Computed values

We ran vdW-DF2 on CoCp2 adsorbed on bare RuAl(110) (coverage 1.00 per nm², reacted: split into CoC10H8 (on Ru) and 2 × H (on Ru), 2 C-H bonds opened) (remark: the same calculation in r2SCAN+rVV10 missed its lab check; other products may be lower) and found that its E<sub>ads</sub> for reactive adsorption from the gas phase (negative if exothermic) is -1.25 eV. When an unsupported 8-cation-layer HfO<sub>2</sub> (001) slab cleaved from the monoclinic P21/c phase (pristine surfaces, 2D lattice optimized, areas of the initial as-cut cell) is calculated with r2SCAN+rVV10 (remark: not checked against measurements), the average metal–oxygen bond distance for surface O bonded to 2 cations is 2.00 angstrom, the average net atomic charge (Bader) of surface oxygen with 2 cation neighbors is -1.26 e, the average metal–oxygen bond distance for surface O bonded to 3 cations is 2.05 angstrom, the average net atomic charge (Bader) of surface oxygen with 3 cation neighbors is -1.29 e, the average metal–oxygen bond distance for surface O bonded to 4 cations is 2.22 angstrom and the average net atomic charge (Bader) of surface oxygen with 4 cation neighbors is -1.37 e. We ran r2SCAN on an O atom (bonded to 3 Ga; 3.68 Å from the defect) at interstitial H (charge -1; as H on metal; nearest metals Ga at 1.5 Å, Ga at 2.0 Å, Ga at 3.2 Å, Zn at 3.3 Å and Ga at 3.6 Å) in non-crystalline Ga-Zn oxide of metal composition Ga:Zn = 5:1 (remark: such values missed their lab check; a learned potential made the glass; usually not the lowest form at this charge; includes a lasting rearrangement of the glass) and found that its ¹⁷O quadrupolar coupling constant C_Q is 5.33 MHz and its η (EFG) is 0.38. When the reaction PH3(g) → PH2* + H* (dissociative adsorption; PH2 goes to the Si atom and H to the As atom) at the two atoms of one dimer (bare Si and bare As) on clean Si(001)-(2×1) (2.36 nm² surface cell) is calculated with HSE06-D3(BJ)//r2SCAN+rVV10 (remark: not checked against measurements; its electronic state is in doubt), the E<sub>rxn</sub> (product vs. separated reactants) is -1.17 eV. When a free-standing 0.63 nm thick (001) film of IrSi (Pnma) (8 atomic layers, both faces Si-terminated and cut 0.89 Å above the next Ir layer, 300 K, current along [010]) is calculated with RPBE on rescaled r2SCAN geometries (remark: not checked against measurements), the width-normalised ballistic conductance for a chemical potential shift of -0.2 eV is 5.84 G₀/nm, the width-normalised ballistic conductance for a chemical potential shift of -0.1 eV is 3.66 G₀/nm, the width-normalised ballistic conductance for a chemical potential shift of +0.1 eV is 5.39 G₀/nm and the width-normalised ballistic conductance for a chemical potential shift of +0.2 eV is 5.74 G₀/nm. When a Zn atom (bonded to 4 O; 3.21 Å from the defect) at interstitial H (charge +1; as a hydroxyl; nearest metals Zn at 2.2 Å, Zn at 2.3 Å, Zn at 2.4 Å, In at 2.8 Å and In at 2.9 Å) in amorphous In-Ga-Zn oxide (In:Ga:Zn = 5:1:6) is calculated with LAK on r2SCAN geometries (remark: such values missed their lab check; a learned potential made the glass; the sign means little, as η is near 1), the ⁶⁷Zn quadrupole coupling constant (C_Q) is -22.8 MHz. We ran HSE06-D3(BJ)//r2SCAN+rVV10 on the reaction Br* + H* → HBr(g) (recombinative desorption) at an atom of a step's edge and a top atom bonded to it (C-Br and Si-H) on otherwise H-passivated 4H-SiC(0001) surface with bilayer-high steps (2.62 nm² surface cell) (remark: r2SCAN+rVV10 missed its lab check on barriers; a spin crossing wasn't calculated; a structure isn't fully relaxed; its electronic state is in doubt) and found that its forward reaction barrier, E<sub>a</sub>,fwd is 2.44 eV. When an isolated Mn adatom on H-covered Ru(0001) (1 ML H, fcc sites) is calculated with RPBE (remark: the same calculation in r2SCAN+rVV10 missed its lab check on barriers), the E<sub>d</sub> (hopping, easiest direction) is 0.231 eV. We ran RPBE ΔSCF on r2SCAN+rVV10 geometries on a C atom (bonded to O and Mo, and to 3 Mo of the surface; C-O 1.25 Å, C-Mo 2.26 Å, C-surface Mo 2.07 to 2.62 Å) of intact adsorbed Mo(CO)6 on clean (110) surface of molybdenum (coverage 0.89 × 10¹⁴ cm⁻²) (remark: not checked against measurements; partly dissociated, with a bond stretched by over 18%) and found that its chemical shift ΔE<sub>b</sub> of the C 1s photoelectron line after adding the work function of the surface without adsorbates, taking C attached to O and Mo in gas-phase Mo hexacarbonyl as zero is -3.69 eV. When an oxygen-site vacancy in alpha-quartz SiO<sub>2</sub> (P3<sub>2</sub>21) (-1 charge state, S = 1/2, symmetry close to C1) is calculated with DD-PBE0 on HSE06 geometries (remark: a lower, rearranged state exists), the spin population summed over all O atoms is 0.31 electrons and the spin population summed over all Si atoms is 0.69 electrons. We ran LDA on r2SCAN+rVV10 geometries on a tetragonal PbTiO<sub>3</sub>(001) thin film (space group P4mm) with platinum (001) top and bottom electrodes shorted together (17 cation planes thick, ending in PbO, fcc Pt strained to fit the film, abrupt single-domain model, with Sr in place of all the outermost cations at its top interface, at the top electrode) (remark: the same calculation in r2SCAN+rVV10 missed its lab check; carriers spilled into the film in r2SCAN+rVV10, so barriers and fields reflect a pinned band edge, not the interface; includes any change in the interface's bonding) and found that its change in electron barrier height on polarisation reversal (pointing away from the electrode minus towards it) is 1.59 eV. When the Σ31 (7-32)[11-2] symmetric tilt grain boundary in fcc Rh is calculated with RPBE (remark: not checked against measurements), the work of separation of the interface is 3.24 J m⁻². We ran r2SCAN ΔSCF on r2SCAN+rVV10 geometries on a surface Al atom (bonded to 6 Ni and 2 Al, and to O of the adsorbate; 0.2 Å above the adsorbate-free surface's top heavy atom) beside intact adsorbed AlMe2(OiPr) on pristine NiAl (110) facet (coverage 1.08 × 10¹⁴ cm⁻²) (remark: its lab check passed, but had no case like this) and found that its ΔE<sub>B</sub>(Al 2p3/2) relative to the substrate line is 0.34 eV, its Al 2p3/2 core-level shift excluding final-state screening, relative to the same line of the substrate is 0.31 eV and its Al 2p3/2 final-state shift vs. the substrate line is 0.03 eV. When a surface O atom (bonded to H and Si; accepting an H bond from N, donating an H bond to N; level with the surface's top heavy atom; one of 9 alike) of β-Si<sub>3</sub>N<sub>4</sub>(0001) (6.0 OH/nm², 6.0 NH/nm²) is calculated with r2SCAN ΔSCF on r2SCAN+rVV10 geometries (remark: its lab check passed, but had no case like this; the surface is metastable, as it has a lower form), the O 1s CEBE (vs. vacuum, calibrated to one measured line) is 537.84 eV. When an In atom (neighbours O at 2.05, 2.09, 2.10, 2.15 and 2.32 Å; nearest metal In at 3.20 Å; 4.94 Å from the defect) at an O vacancy (charge +1; the missing O was bonded to 2 Ga and 1 Zn; nearest metals Ga at 1.8 Å, Ga at 1.8 Å, Zn at 2.1 Å, Ga at 2.9 Å and Zn at 3.5 Å) in amorphous multicomponent oxide with In, Ga and Zn cations in a mole ratio of 1:3:2 is calculated with HSE06 on r2SCAN geometries (remark: a learned potential made the glass; this form is never the stable one in HSE06), the atomic s spin population ρ<sub>s</sub> in the PAW sphere is 0.001 electrons, the p spin population ρ<sub>p</sub> inside the atom's PAW sphere is 0.001 electrons and the d contribution to the atomic spin moment inside the PAW sphere is 0.000 electrons. When a pair made of magnesium on the zinc site and a zinc-site vacancy in ZnO (charge 0, spin 1, about C1 symmetry, nucleus: Zn with 4 O at 1.93 to 2.01 Å, 3.97 Å from the atom with the most spin) is calculated with r2SCAN on HSE06 geometries (remark: the isotropic part lacks core polarization), the isotropic hyperfine coupling constant of ⁶⁷Zn is -9.75 MHz and the axial component (A∥ − A<sub>iso</sub>)/2 of the ⁶⁷Zn hyperfine tensor is 1.26 MHz. We ran r2SCAN on a Zn atom (bonded to 4 O; 3.68 Å from the defect) (the higher in shift of 2 such) at an O vacancy holding one H (charge -1; as H on metal; the missing O was bonded to 1 Ga and 3 Zn; nearest metals Zn at 1.4 Å, Zn at 1.4 Å, Zn at 1.6 Å, Zn at 3.4 Å and Zn at 3.4 Å) in amorphous multicomponent oxide with In, Ga and Zn cations in a mole ratio of 1:3:6 (remark: not checked against measurements; a learned potential made the glass; metals trap two of the electrons, and in HSE06 such forms are almost never as stable as charge +1; without the cell's charged background, about 0.2 eV higher per unit of positive charge; with the core hole its sign may differ) and found that its initial-state Zn 1s core-level shift (CLS) from the mean Zn binding energy in the defect-free film is 0.20 eV and its Zn 1s BE shift (initial state only, same atom, defective minus pristine) is 0.02 eV. We ran r2SCAN+rVV10 on an As atom (bonded to 3 Cu of the surface) of reacted AsCl3 (split into As (on Cu) and 3 × Cl (on Cu)) on clean (111) surface of copper (coverage 1.14 × 10¹⁴ cm⁻²) (remark: other products may be lower) and found that its distance from As to the nearest surface Cu atom is 2.30 angstrom, its d<sub>max</sub>(As–Cu_surf) is 2.35 angstrom and its height h above the top non-H atom of the adsorbate-free slab is 1.7 angstrom. When a pair made of silver on a lattice site and hydrogen at an interstitial site in Si (charge +1, spin 1/2, about C1 symmetry, nucleus: Si with 4 Si at 2.36 to 2.37 Å, 3.76 Å from the atom with the most spin) is calculated with HSE06, the N↑ − N↓ in the atom's Voronoi cell is 0.033 electrons, the s contribution to the site's PAW-sphere spin magnetisation is 0.002 electrons, the p contribution to the site's PAW-sphere spin magnetisation is 0.013 electrons and the integrated d spin density inside the atomic PAW sphere is 0.001 electrons. When the encounter complex for gas-phase conversion of MoOCl<sub>3</sub> and BH<sub>3</sub> into MoH(O)Cl<sub>2</sub> and BH<sub>2</sub>Cl by ligand exchange (spin-1/2 state) is calculated with PBE0-D3(BJ)//ωB97X-D3(BJ) (remark: not checked against measurements), the enthalpy relative to the separated reactants at 298 K is -88.7 kJ mol⁻¹. When Sr<sub>2</sub>Pd (Pnma) (geometry optimized at the r²SCAN level, axis convention b < a < c) is calculated with r2SCAN, the specific Sharvin conductance, (111) plane is 0.171 ×10¹⁵ S/m². When a Ga atom (bonded to 4 O at 1.83 to 1.88 Å) in amorphous In-Ga-Zn oxide (In:Ga:Zn = 4:2:3) (defect-free, quenched sample 2) is calculated with r2SCAN with semicore states (remark: such values missed their lab check; a learned potential made the glass), the NQCC C_Q for Ga-71 is 7.0 MHz. We ran B2GP-PLYP-D3(BJ)//ωB97X-D3(BJ) on the gas-phase dissociative ionization e⁻ + Si5H12 → Si(SiH3)3⁺ + SiH3 + 2 e⁻ (remark: not checked against measurements) and found that its thermochemical threshold E<sub>th</sub>(0 K) is 10.28 eV. When Si at the Mo/TiN coincidence phase boundary, (110) plane of Mo against the N-terminated (111) plane of TiN (energetically preferred site, 0.98 nm² of interface per solute atom, 14:13 surface cells matched at 0.8°, mismatch strain of 0.2% and -2.7% taken up by TiN) is calculated with r2SCAN (remark: an idealized interface, with no sites tried inside the TiN), the shortest Si-Mo distance from the solute is 2.64 angstrom, the Bader charge of the Si solute is -0.56 e and the Voronoi volume of the Si solute is 15.8 Å3. We ran r2SCAN on an α-In2Se3-type monolayer of In2Se3 (at -2% biaxial strain, uniform polarization reversal at fixed lattice) (remark: not checked against measurements) and found that its switching barrier is 35.71 meV per 5-atom cell. We ran PBEsol ΔSCF on r2SCAN+rVV10 geometries on a Cl atom (bonded to Ga of the surface) of reacted HCl (split into Cl (on Ga) and H (on As)) on pristine GaAs (110) facet (coverage 0.74 × 10¹⁴ cm⁻²) (remark: not checked against measurements; other products may be lower) and found that its Cl 2p3/2 core-level shift with respect to H-bound Cl in gaseous HCl is -4.70 eV. When a free pair of neutral boron and thallium atoms (putative electronic ground state) is calculated with scalar-relativistic r2SCAN, the highest occupied molecular orbital energy at a separation of 1.8 Å is -5.23 eV and the highest occupied molecular orbital energy at a separation of 2 Å is -4.92 eV. We ran HSE06-D3(BJ)//r2SCAN+rVV10 on the etch reaction HfF4(s) + 3 HNMe2(g) → HfF(NMe2)3(g) + 3 HF(g) of HfF<sub>4</sub> bulk phase (C2/c) (remark: only r2SCAN+rVV10 has a lab check's verdict) and found that its ΔE<sub>overall</sub> per atom removed is 5.65 eV. We ran r2SCAN+rVV10 on an otherwise bare amorphous Al<sub>2</sub>O<sub>3</sub> slab carrying 2.7 adsorbed HCl per nm² (1.11 nm² surface cell) (remark: a rebuilt layer, which a real surface needn't reach; one patch of a glass that a learned potential made) and found that its modification-induced vacuum level shift, measured against the potential deep inside the slab is 0.06 eV. When an O atom (of a hydroxyl; neighbours In at 2.16 Å (which has 6 O), In at 2.16 Å (6 O), Zn at 2.39 Å (5 O); H at 0.985 Å; 0.98 Å from the defect) at interstitial H (charge +1; as a hydroxyl; nearest metals Zn at 2.2 Å, In at 2.5 Å, In at 2.6 Å, In at 2.7 Å and In at 2.9 Å) in amorphous multicomponent oxide with In, Ga and Zn cations in a mole ratio of 10:1:1 is calculated with r2SCAN with a full core hole (remark: such values missed their lab check; a learned potential made the glass), the chemical shift of the O K absorption edge onset vs. the same atom with the defect absent is 2.35 eV and the O K-edge absorption centroid shift relative to the same atom without the defect is 1.06 eV. When a free-standing (0001) nanofilm (thickness 1.3 nm) of TaN (P-6m2) (9-atomic-layer slab with two Ta-terminated surfaces) is calculated with r2SCAN (remark: magnetic here, unlike the bulk, perhaps spuriously), the optimized spacing between layers 1 and 2, counted from the top surface is 1.470 angstrom, the optimized spacing between layers 2 and 3, counted from the top surface is 1.417 angstrom and the optimized spacing between layers 3 and 4, counted from the top surface is 1.450 angstrom. We ran PBE0-D3(BJ) on r2SCAN+rVV10 geometries on the reaction Al-N + HF → Al-F + H-N of one molecule with one Al-N bond in amorphous AlN network (for one 1.86 Å bond chosen as representative, with 4 N around the Al under attack and 4 Al around the leaving N, at 84°, 112° and 136° to the bond) (remark: a learned potential made the glass; the molecule falls apart with no barrier; the attacked bond doesn't fully break) and found that its calculated zone-center band gap of the reacted supercell is 4.52 eV.